Computed values

According to DFT (r2SCAN), NaBaAlF6 (F-43m) has a crystallographic density D_x of 3.84 g cm⁻³, a decomposition energy ΔE_d (compound minus competing phases) of 34 meV per atom and a cohesive energy per atom of 5.14 eV/atom. According to r²SCAN+rVV10, GdLu3S6 (P21/m) has a crystallographic density D_x of 6.63 g cm⁻³, a decomposition energy ΔE_d (compound minus competing phases) of -7 meV per atom and a cohesive energy per atom of 6.01 eV/atom. At the DFT (r2SCAN) level, La2Ti2Ge2O11 (C2/m) shows a crystallographic density D_x of 5.80 g cm⁻³, a decomposition energy ΔE_d (compound minus competing phases) of 58 meV per atom and a cohesive energy per atom of 6.25 eV/atom. At the r²SCAN+rVV10 level, Ho1 S3 Sc1 (R32) shows a crystallographic density D_x of 4.46 g cm⁻³ and a decomposition energy ΔE_d (compound minus competing phases) of 46 meV per atom. At the DFT (PBE) level, Li2 Mn1 O6 Te1 (Pnn2) shows a crystallographic density D_x of 4.72 g cm⁻³, a decomposition energy ΔE_d (compound minus competing phases) of -13 meV per atom and a cohesive energy per atom of 4.41 eV/atom. At the r²SCAN+rVV10 level, KSCN (Pbcm) shows a crystallographic density D_x of 2.00 g cm⁻³, a decomposition energy ΔE_d (compound minus competing phases) of 30 meV per atom and a cohesive energy per atom of 4.67 eV/atom. Experiment gives it a density of 1.886 g/cm³ (orthorhombic, 287 K). At the DFT (r2SCAN) level, Lu5 Na2 O10 Rb3 (P1̄) shows a crystallographic density D_x of 7.22 g cm⁻³, a decomposition energy ΔE_d (compound minus competing phases) of 54 meV per atom and a cohesive energy per atom of 5.66 eV/atom. At the DFT (r2SCAN) level, C2 Gd2 Re1 (Pnma) shows a crystallographic density D_x of 10.22 g cm⁻³, a cohesive energy per atom of 6.64 eV/atom and a N(E_F) of 0.19 per eV per atom.